Calculated properties

ordered Zr₀.₂₅Ti₀.₇₅Si in P2₁/m, +1.5% strain applied along the [010] axis; DFT-PBEsol (remark: doubtful: the average over energy may be far from the value at the Fermi level itself, and can even change the other way); DOS within ~0.4 eV of E_F: 0.384 states/eV per atom
TiWMo₂S₈ in P3m1; DFT-PBE; DOS within ~0.4 eV of E_F: 0.131 states/eV per atom
Ta₃Nb₂VN₆ in Pm, under biaxial strain of -3% in the (100) plane; DFT-PBE; DOS within ~0.4 eV of E_F: 0.120 states/eV per atom; strain energy: 44.24 meV atom⁻¹; mean in-plane stress σ_∥ (positive = tensile): -23.15 GPa
LaAl2B in P6222, -2% uniaxial strain along [11-20]; DFT-PBEsol; DOS within ~0.4 eV of E_F: 0.481 states/eV per atom
PdFe in R-3m; DFT-PBEsol (remark: not the ground state); DOS within ~0.4 eV of E_F: 1.162 states/eV per atom; maximum site-projected spin moment: 2.482 μB; vs observed: PdFe (CuAuI type, P4/mmm): ordered moment 2.85 μB (for Fe)
ordered Ta₀.₅Nb₁.₅VN₃ in P3m1, under biaxial strain of -0.75% in the (0001) plane; DFT-PBEsol; DOS within ~0.4 eV of E_F: 0.163 states/eV per atom
Li₄MoFe₃P₄ in Amm2; DFT (LDA); DOS within ~0.4 eV of E_F: 0.588 states/eV per atom; spin polarization ratio near the Fermi energy: -25.44 %; maximum site-projected spin moment: 1.008 μB
HfNbC2 in Fmmm; DFT (r2SCAN); DOS within ~0.4 eV of E_F: 0.269 states/eV per atom
RuIr₃O₈ in R-3, under biaxial strain of -2.4% in the (0001) plane; DFT-PBE (remark: doubtful); DOS within ~0.4 eV of E_F: 0.583 states/eV per atom
ZrAlFe4 in Pmma, spins alternating (110) planes; DFT-PBEsol; DOS within ~0.4 eV of E_F: 1.367 states/eV per atom; maximum site-projected spin moment: 0.936 μB; ΔE relative to the FM-initialized calculation: 113.7 meV per Fe atom
Cu₁₂Sn₃Sb in Pmm2, under biaxial strain of -1.5% in the (001) plane; DFT-PBE; DOS within ~0.4 eV of E_F: 0.255 states/eV per atom; mean in-plane stress σ_∥ (positive = tensile): -2.516 GPa
NbW3Se8 in Imm2, -4.5% uniaxial strain along [001]; DFT (r2SCAN) (remark: doubtful); DOS within ~0.4 eV of E_F: 0.270 states/eV per atom
Cd3S2Se in P2/m, -2.4% biaxial strain in the (001) plane, other dimensions held; PBE+SOC; DOS within ~0.4 eV of E_F: 0.082 states/eV per atom
Ba₃Nb₂SnO₉ in P4/mmm; DFT-PBEsol; DOS within ~0.4 eV of E_F: 0.193 states/eV per atom
ordered Hf₀.₅Zr₀.₅N in C2/m; DFT-PBE; DOS within ~0.4 eV of E_F: 0.317 states/eV per atom; energy measured from that of the C2/m ordering with an unlike-pair fraction of 50%: -5.265 meV atom⁻¹
ordered NbMoS₃.₅Se₀.₅ in P3m1; DFT (r2SCAN) (remark: doubtful); DOS within ~0.4 eV of E_F: 0.345 states/eV per atom
Ti2VSnSe8 in P-3m1; PBE+D3(BJ); DOS within ~0.4 eV of E_F: 0.420 states/eV per atom; spin polarization ratio near the Fermi energy: 33.31 %; maximum site-projected spin moment: 1.231 μB
ordered Mn₂In₀.₅Al₀.₅B₂ in Cmmm, ferromagnetic order; DFT (r2SCAN); DOS within ~0.4 eV of E_F: 0.632 states/eV per atom; spin polarization ratio near the Fermi energy: -17.25 %; maximum site-projected spin moment: 1.711 μB
InGa₅NSb₅ in Pmm2; DFT-PBEsol; DOS within ~0.4 eV of E_F: 0.168 states/eV per atom
γ-brass Ag₅Zn₈, +1.5% strain applied along the [111] axis; DFT-PBEsol (remark: doubtful); DOS within ~0.4 eV of E_F: 0.194 states/eV per atom; strain energy: 0.703 meV atom⁻¹
LaRu₄P₁₂ in Im-3, +0.5% strain applied along the [001] axis; rev-vdW-DF2; DOS within ~0.4 eV of E_F: 0.209 states/eV per atom
Mg5Co9As7 in P-6; RPBE; DOS within ~0.4 eV of E_F: 0.716 states/eV per atom
cubic Ti₂C, under biaxial strain of +1.5% in the (001) plane; DFT (r2SCAN); DOS within ~0.4 eV of E_F: 0.509 states/eV per atom; strain energy: 3.237 meV atom⁻¹; mean in-plane stress σ_∥ (positive = tensile): 2.662 GPa
CoPdSi₄ in R-3m, -3% strain applied along the [0001] axis; DFT (LDA) (remark: doubtful: the average over energy may be far from the value at the Fermi level itself, and can even change the other way); DOS within ~0.4 eV of E_F: 0.225 states/eV per atom